Calculations on InGaZnO4:Nb (R3m) at a doping concentration of 7.7×10²⁰ cm⁻³ (6.25% of Zn replaced) (crystal with Ga and Zn in separate layers, periodic array of neutral dopants, at the undoped r2SCAN lattice, no spin-orbit coupling) with TASK on r2SCAN geometries (remark: not checked against measurements; dopant states pin the Fermi level, so the carrier count is an estimate) yield a Fermi level relative to the conduction band minimum in the rigid-band model of the undoped host with the same number of electrons of 1.033 eV and an electronic density of states at E_F from the undoped band structure, rigidly filled with the same number of conduction electrons of 1.7e+21 per eV per cm³.

With HSE06 on r2SCAN geometries, we obtain for Sc-substituted InGaZnO4 (R3m, 25% of the Zn sublattice, 3.1×10²¹ cm⁻³) (crystal with Ga and Zn in separate layers, periodic array of neutral dopants, at the undoped r2SCAN lattice, no spin-orbit coupling) (remark: not checked against measurements) an E_F − E_C of 2.052 eV.

Calculations on titanium-doped P6₃mc ZnO with 2.08% substitution on the zinc sublattice (8.8×10²⁰ dopant atoms/cm³) (periodic array of neutral dopants, at the undoped r2SCAN lattice, no spin-orbit coupling) with TASK on r2SCAN geometries (remark: not checked against measurements; the Fermi level is uncertain) yield an E_F − E_C of 1.366 eV.

Calculations on In2O3:H (Ia-3, 4.17% of O sites, [H] = 1.9×10²¹ cm⁻³) (periodic array of neutral dopants, at the undoped r2SCAN lattice, no spin-orbit coupling) with LAK on r2SCAN geometries (remark: not checked against measurements; the Fermi level is uncertain) yield an E_F − E_C of 1.201 eV.